First-principles data

DFT-PBE run on hexagonal AuMg₃ in P6₃/mmc, no. 194 finished: net spin moment = 0.00 μB/atom
DFT-PBE run on tetragonal KB₂H₇ in I-4, no. 82 finished: net spin moment = 0.00 μB/atom
r2SCAN+rVV10 run on tetragonal MnNaP in P4/nmm, no. 129 finished: net spin moment = 0.00 μB/atom
DFT-r2SCAN run on orthorhombic IrCs₂H₅ in Fmm2, no. 42 finished: net spin moment = 0.00 μB/atom
r2SCAN+rVV10 run on cubic Ba₂SbI in Fd-3m, no. 227 finished: net spin moment = 0.00 μB/atom
DFT-PBE run on monoclinic BiLaSr₂O₆ in P2₁/c, no. 14 finished: net spin moment = 0.00 μB/atom
r2SCAN+rVV10 run on tetragonal Hg₄TlF₅ in P4/nmm, no. 129 finished: net spin moment = 0.00 μB/atom
DFT-r2SCAN run on rhombohedral BeCoFeV in R-3m, no. 166 finished: net spin moment = 0.00 μB/atom
r2SCAN+rVV10 run on LiZnSb in F-43m finished: net spin moment = 0.00 μB/atom
DFT-r2SCAN run on Li5FeN2 in P6/mmm finished: net spin moment = 0.00 μB/atom
DFT-r2SCAN run on tetragonal ZnAu₂Ni in P4/mmm, no. 123 finished: net spin moment = 0.00 μB/atom
DFT-r2SCAN run on hexagonal BaTiO3 in P63/mmc finished: net spin moment = 0.00 μB/atom
DFT-PBE run on CeCrTaO6 in P-1 finished: net spin moment = 0.33 μB/atom
HSEsol run on tetragonal mercury gallium selenide in I-42m, no. 121 finished: net spin moment = 0.00 μB/atom
DFT-PBE run on hexagonal sodium fluoride in P6₃/mmc, no. 194 finished: net spin moment = 0.00 μB/atom
r2SCAN+rVV10 run on cubic Os₂Np in Fm-3m, no. 225 finished: net spin moment = 0.62 μB/atom; vs expt.: Os2Np (Laves, Fd-3m): saturation moment per atom = 0.13 μB
DFT-r2SCAN run on cubic strontium nickelate in Pm-3m, no. 221 finished: net spin moment = 0.24 μB/atom
DFT-r2SCAN run on orthorhombic cesium tetrafluoroberyllate in Pnma, no. 62 finished: net spin moment = 0.00 μB/atom
DFT-r2SCAN run on ScW3B4 in Pmm2 finished: net spin moment = 0.00 μB/atom
r2SCAN+rVV10 run on NdAl3C3 in P-6m2 (remark: 4f moments left out) finished: net spin moment = 0.00 μB/atom
rev-vdW-DF2 run on rhombohedral PbSrTe₂ in R-3m, no. 166 finished: net spin moment = 0.00 μB/atom
DFT-PBE run on KCaH3 in Pnma finished: net spin moment = 0.00 μB/atom
DFT-PBE run on orthorhombic MoTi₂CrO₈ in Imm2, no. 44 finished: net spin moment = 0.00 μB/atom
DFT-PBEsol run on tetragonal AlAg₄Ca₄ in I4/mmm, no. 139 finished: net spin moment = 0.00 μB/atom
r2SCAN+U+rVV10 run on VF4 in I41md finished: net spin moment = 0.20 μB/atom
DFT-PBE run on CdMnO3 in Pnma finished: net spin moment = 0.00 μB/atom
DFT-r2SCAN run on orthorhombic AlLa₂Ge₂ in Immm, no. 71 finished: net spin moment = 0.12 μB/atom
r2SCAN+rVV10 run on SrNi2F6 in P-31m finished: net spin moment = 0.44 μB/atom
DFT-r2SCAN run on orthorhombic Ag₂Cu₂Mn₂La₁₃ in Immm, no. 71 finished: net spin moment = 0.00 μB/atom
r2SCAN+rVV10 run on orthorhombic Pt₃Rb₂S₄ in Fmmm, no. 69 finished: net spin moment = 0.00 μB/atom
DFT-PBE run on orthorhombic SnLi₇Ge in Cmmm, no. 65 finished: net spin moment = 0.00 μB/atom
DFT-r2SCAN run on BaLaMn2O6 in Fm-3m finished: net spin moment = 0.70 μB/atom; vs expt.: BaLaMn2O6 (A-site ordered perovskite, tetragonal, P4/mmm): saturation moment per atom = 0.6 μB (in 5 T field, magnetization)